Simulation summary

[WC] MnP-type NiGe: density of electronic states g(E) within roughly 0.2 eV on either side of the Fermi level = 0.312 states/eV per atom